DFT results

We ran HSE12 on the (101) surface of Sc3Ir2Zn [P4/mmm] (6.1 Å film) and found that its calculated E_gap is 0.00 eV.
We ran SevenNet-0 (machine-learned potential) on a (110)-oriented surface of Zr-In-Al compound Zr3In2Al [P4/mmm] (8.7 Å thick film) and found that its surface formation energy is 1.39 J/m2.
When Y substituting for La in LaAl3O6 [C2/c] (1 in 4) is calculated with SevenNet-0 (machine-learned potential), the substitution energy is 0.23 eV.
We ran r2SCAN+SOC on the (100) surface of TaNbSn [I4mm] (12.3 Å film) and found that its electron work function is 3.92 eV.
We ran OFR2 on an Ag substitutional on Zn (Ag_Zn) (9-fold site) in Ba-Zn-Al compound Ba2Zn2Al [C2/m] (substituted fraction x = 1/12) and found that its density of states within about 0.4 eV of the Fermi energy is 0.770 states/eV per atom.
We ran r2SCAN+rVV10 on a Br substitutional on S (Br_S) (site 1 of 3) in germanium disulphide (GeS2) [Fdd2] (substituted fraction x = 1/24) and found that its net spin magnetization integrated over the cell is 1 μB and its max. atomic spin moment m_s is 0.220 μB.
When the (010) surface of LaYSc2O6 [Pmn21] (11.5 Å film) is calculated with HSE, the mean distance to the closest neighbouring atom is 2.098 angstrom, the film thickness t from the outermost nuclear positions is 10.25 angstrom and the shortest interatomic contact is 1.965 angstrom.
When the (110) surface of Fe2Ir3Zn [P4/mmm] (7.6 Å film) is calculated with HSE (remark: doubtful: it includes the strain energy of another functional's geometry), the surface formation energy is 2.25 J/m2.